Calculated properties

With vdW-DF-cx, we obtain for CoNiH2 in P4/mmm, tetragonal (remark: doubtful: it includes the strain energy of another functional's geometry) an energy of mixing from NiH and CoH in the Fm-3m structure of 36.50 meV/atom.